DFT results

r2SCAN meta-GGA predicts that MgHf5Zn6 [Immm] has a states at the Fermi level of 0.52 per eV per atom.
r2SCAN meta-GGA gives La4 Mg3 Ni2 [#10] a states at the Fermi level of 0.96 per eV per atom.
r2SCAN meta-GGA predicts that VNi4Pd3 [I4/mmm] has a states at the Fermi level of 0.80 per eV per atom.
r2SCAN meta-GGA gives Nb1 O16 Rh3 Sr8 [#121] a states at the Fermi level of 0.23 per eV per atom.
r2SCAN meta-GGA predicts that YRuRhSn [F-43m] has a states at the Fermi level of 0.11 per eV per atom.
r2SCAN meta-GGA gives Ca2Pt7AlP3 [I-4m2] a states at the Fermi level of 0.30 per eV per atom.
r2SCAN meta-GGA gives Sr2GdIrO6 [P21/c] a states at the Fermi level of 0.31 per eV per atom.
r2SCAN meta-GGA predicts that Au1 Si1 Y2 [#38] has a states at the Fermi level of 0.33 per eV per atom.
r2SCAN meta-GGA predicts that Cu2 Zn4 Zr3 [#66] has a states at the Fermi level of 0.73 per eV per atom.
r2SCAN meta-GGA predicts that Fe1 N2 Ti4 [#63] has a states at the Fermi level of 0.45 per eV per atom.
r2SCAN meta-GGA gives Fe1 Hf2 V3 [#194] a states at the Fermi level of 0.78 per eV per atom.
r2SCAN meta-GGA gives As1 Pt3 Y1 [#107] a states at the Fermi level of 0.39 per eV per atom.
r2SCAN meta-GGA gives Ho1 Zn2 [#74] a states at the Fermi level of 0.51 per eV per atom.
r2SCAN meta-GGA gives Sr2Ir2In3Sn [Cm] a states at the Fermi level of 0.44 per eV per atom.
r2SCAN meta-GGA predicts that Ca2Pd5Cu2Ge [P4/mbm] has a states at the Fermi level of 0.34 per eV per atom.
r2SCAN meta-GGA predicts that SrIrGa6 [P4/mmm] has a states at the Fermi level of 0.33 per eV per atom.
r2SCAN meta-GGA predicts that Zr2Pd9Te [P4/mmm] has a states at the Fermi level of 0.47 per eV per atom.
r2SCAN meta-GGA predicts that Ba1 La1 Mg6 [#38] has a states at the Fermi level of 1.07 per eV per atom.
r2SCAN meta-GGA gives Cu1 Y1 Zr2 [#71] a states at the Fermi level of 0.88 per eV per atom.
r2SCAN meta-GGA predicts that Ga2 La5 Ni1 [#55] has a states at the Fermi level of 0.94 per eV per atom.
r2SCAN meta-GGA predicts that Ag1 Ca4 In3 [#123] has a states at the Fermi level of 0.48 per eV per atom.
r2SCAN meta-GGA gives C1 Ge2 Pu2 Tc2 [#12] a states at the Fermi level of 0.79 per eV per atom.
r2SCAN meta-GGA gives BaCa2Zn6 [P6/mmm] a states at the Fermi level of 0.60 per eV per atom.
r2SCAN+rVV10 gives Bi1 Ca4 O1 Pt1 [#107] a states at the Fermi level of 0.39 per eV per atom.